Crystal & Space group & Theory & Lowest optical phonon at the zone centre (negative if imaginary) [cm⁻¹] \\
\hline
Pd5AuAl6 & P2/m, #10 & PET-OMAD-S (machine-learned potential) & 52.60 \\
YCu4P2 & P4_2/mnm, #136 & PET-OMat-S (machine-learned potential) & 83.77 \\